DFT results

Crystal	Space group	System	Functional	Remark	Net spin moment of the cell [μB]	Largest spin moment on one atom [μB]
In4TeSe2S	P3m1, trigonal	P substituting for S (P_S), 1 out of 4	PBE+D3(BJ)	doubtful: the moment doesn't fit the electron count, so bands are partly filled on this k-mesh	0.555	0.049